With r²SCAN+rVV10, we obtain for H2O adsorbed on a full inhibitor layer of octylphosphonic acid (bound by OctPO3H2 + NH2* → PC8H18O3* + NH3; 4.3 per nm²) on amorphous Si3N4 film surface with NH2 and NH site densities of 4.3 and 4.3 nm⁻², respectively (simulation cell cross-section 1.16 nm²) (remark: one patch of a glass that a learned potential made; the slab has a lower form) a difference in cell dipole moment, after minus before adsorption (positive if its positive end points outward) of 0.18 e Å, a zero-point energy correction to the adsorption energy of 0.11 eV and a harmonic adsorption entropy at 250 °C and 1 bar of -156 J/(mol K).